Computed values

At the DFT (PBEsol) level, NbTaGe2Si4 in Pmmm (at 2.5 GPa) shows a cell parameter a of 3.543 Å, a b of 4.505 Å, a cell length c of 7.829 Å, a crystal density of 7.063 g/cm^3, a mean distance to the closest neighbouring atom of 2.616 Å and a mean distance between the germanium site and the 12 closest atoms of 2.860 Å.